First-principles data

Calculations on the Ca5Hf4O13 member of the Ruddlesden-Popper homologous series (clamped (fixed-strain) response of stress-free Cmc2_1, a ≤ b on the ideal Ruddlesden-Popper axes, one domain, 0 K) with DFT (LDA) (remark: not checked against measurements) yield an a-axis static dielectric constant of 22.6, an εb(0) of 22.6 and an εc(0) of 24.8.
With DFT (LDA), we obtain for perovskite RbTaO3 (stress-free, space group Pm-3m, pseudocubic axes a ≤ b ≤ c, single domain at 0 K and fixed strain) (remark: the same calculation in r2SCAN+rVV10 missed its lab check; a very soft mode makes the permittivity uncertain along one axis; functionals disagree over twofold along one direction; functionals disagree on whether it's polar; the soft mode is very sensitive to the pseudopotentials) an a-axis static dielectric constant of 1060.